{"compound": "tetragonal AgAlNi", "space_group": "I4mm, No. 107", "method": "PET-OMat-S (machine-learned potential)", "bulk modulus [GPa]": 121}
{"compound": "hexagonal AuCaSb", "space_group": "P63/mmc, No. 194", "method": "DFT (PBEsol)", "bulk modulus [GPa]": 59}
{"compound": "zinc blende beryllium selenide", "system": "uniaxial strain ε = +1.2% along [110]", "method": "DFT (PBEsol)", "bulk modulus [GPa]": 78, "measured": "unstrained BeSe (zincblende, F-43m): bulk modulus 92 GPa"}
{"compound": "TiMo2", "space_group": "I4/mmm", "method": "DFT (r2SCAN)", "bulk modulus [GPa]": 203}
{"compound": "trigonal Al2C2W3Zr", "space_group": "P3m1, No. 156", "method": "DFT (PBEsol)", "bulk modulus [GPa]": 198}
{"compound": "SrCaPd4P4", "space_group": "Cmmm", "method": "PET-OMAD-S (machine-learned potential)", "bulk modulus [GPa]": 116}
{"compound": "rock salt barium oxide", "space_group": "Fm-3m, No. 225", "method": "DFT (PBEsol)", "bulk modulus [GPa]": 78, "measured": "bulk modulus 68.5 GPa"}
{"compound": "rock-salt NaCl", "space_group": "Fm-3m", "method": "DFT (LDA)", "bulk modulus [GPa]": 32, "measured": "bulk modulus 24 GPa (300 K)"}
{"compound": "trigonal C2Hf2NZr", "space_group": "P3m1, No. 156", "method": "DFT (PBEsol)", "bulk modulus [GPa]": 255}
{"compound": "tetragonal C4NbTa3", "space_group": "P4/mmm, No. 123", "method": "DFT (PBEsol)", "bulk modulus [GPa]": 339}
{"compound": "face-centered cubic palladium", "method": "DFT (r2SCAN)", "bulk modulus [GPa]": 185, "measured": "bulk modulus 184 GPa (fcc)"}
{"compound": "Heusler Ga2LiRh", "method": "PET-OMAD-S (machine-learned potential)", "bulk modulus [GPa]": 115}
{"compound": "tetragonal GaInN2", "space_group": "P-4m2, No. 115", "method": "DFT (PBEsol)", "bulk modulus [GPa]": 159}
{"compound": "trigonal AsGa2P", "space_group": "P3m1, No. 156", "method": "DFT (PBEsol)", "bulk modulus [GPa]": 76}
{"compound": "B4P3N", "space_group": "P-43m", "method": "PET-OMat-S (machine-learned potential)", "bulk modulus [GPa]": 177}